Computed values

| crystal | system | functional | remark | intrinsic-atomic-orbital (IAO) charge of O (ground state) [e] |
|---|---|---|---|---|
| amorphous HfO2 on amorphous SiO2 | O atom (bonded to 3 Hf at 2.04 to 2.11 Å; 3.1 Å from the defect's centre; 2.1 Å into the amorphous HfO2 from the interface) at interstitial H (charge -1; 5.2 Å into the amorphous HfO2 from the interface) in a stack | HSE06 hybrid DFT | one small model of the interface; includes a wider rearrangement of the stack | -0.77 |
| Al$_{2}$O$_{3}$ film on the Al$_{0.25}$Ga$_{0.75}$N(0001) substrate | added O atom (bonded to 3 Ga at 1.91 to 1.93 Å; 1.2 Å into the Al0.25Ga0.75N from the interface at the N face (000-1) of Al0.25Ga0.75N) at an N dangling bond (backed by three Ga) with O in place of the N (charge 0; 1.2 Å into the Al0.25Ga0.75N from the interface at the N face (000-1) of Al0.25Ga0.75N) in a stack | HSE06 hybrid DFT | one small model of the interface; the glass has partly ordered | -0.74 |